First-principles data

grain boundary diffusion of As along the Σ5 (310)[001] symmetric tilt grain boundary in fcc Rh
functional: GGA-PBEsol
remark: the same calculation in r2SCAN missed its lab check
energy of substitutional As relative to the lowest-energy As configuration there: 0.00 eV
energy of substitutional As paired with an Rh-site vacancy, relative to the lowest-energy As state there: 1.11 eV
energy of interstitial or interstitialcy As above the most favourable As configuration there: 0.38 eV